Simulation summary

[HSE06] zinc-blende GaAs, under +4.5% shear between [001] and [110]: theoretical direct gap E_g,dir = 1.063 eV, strain-induced change in total energy = 8.634 meV/atom, τ = 2.678 GPa [experiment: unstrained GaAs (zincblende, F-43m): band gap = 1.43 eV]
[MACE-MPA-0 (machine-learned potential)] Pd2InHf in P4/mmm, on the lattice of Pd2InAl (remark: without LO-TO splitting): highest optical phonon frequency at Γ = 184 cm^-1
[rVV10] tetragonal HfIn2 in P4/mmm: atomic volume = 24.3 Å3/atom
[mBEEF] tetragonal Cs2Rb2OBr2 in I4/mmm: electron band mass = 0.45 mₑ